DFT results

Within r2SCAN+rVV10, a surface O atom (bonded to 2 Si; 3.8 Å below the adsorbate-free surface's top heavy atom) beside reacted XeF2 (split into Xe (with no bond to the surface), CH3F (with CH3 from the slab, with no bond to the surface) and F (on Si)) on a-SiO2 with CH3 bonded to surface Si at 4.1 groups/nm² (coverage 0.69 per nm²) (remark: one small patch, and a learned potential made the glass; other products may be lower) is found to have a distance from O to its nearest bonded Si neighbour of 1.63 Å and a largest bonded O–Si distance of 1.65 Å.